First-principles data

compound	symmetry	functional	result
F3HO3Si2	P3, #143	HSE06	computed band gap E_g 8.3 eV
BaTi2O4	Pnma	r2SCAN+U	calculated density 5.54 g/cc; energy relative to competing phases 105 meV atom⁻¹
BSnY3	Pm-3m, #221	r2SCAN+rVV10	calculated density 5.25 g/cc; energy relative to competing phases 62 meV atom⁻¹; cohesive energy 5.17 eV/atom; density of states at the Fermi level 0.26 per eV per atom
hexagonal Pd2Ge	P-62m	PBEsol	volume per atom 15 Å3/atom